Calculated properties

| crystal | system | theory | remark | result |
|---|---|---|---|---|
| otherwise clean silicon (001)-2×1 surface with one germanium atom just beneath the site | reaction SiH2Cl* → SiHCl* + H* (decomposition of an adsorbed fragment; the group's H moves to a surface Si atom that is three or more bonds from its site, and its Si atom bonds to a surface Si atom that is two bonds from its site) at the two atoms of one dimer (Si-SiH2Cl and Si-Cl), cell cross-section 2.36 nm² parallel to the surface | rev-vdW-DF2//r²SCAN+rVV10 | r2SCAN+rVV10 missed its lab check on barriers; a bare dimer is flat rather than buckled in some state; a spin crossing wasn't calculated; the reference surface relaxed to a lower form | energy barrier of the reverse step 1.30 eV |
| Si(110) surface with each topmost Si atom bonded to one H atom | etch step (*Si)(*SiH)2Si• + SF4(g) → (*Si)(*SiH)2SiF + SF3(g) (the dangling bond taking F from SF4), computational cell spanning 1.25 nm² in the surface plane | HSE06-D3(BJ)//r²SCAN+rVV10 with a CCSD(T) cluster correction | this method missed its lab check on barriers; its electronic state is in doubt; semilocal DFT tends to lower or remove radicals' barriers | reverse barrier from the adsorbed products 2.26 eV |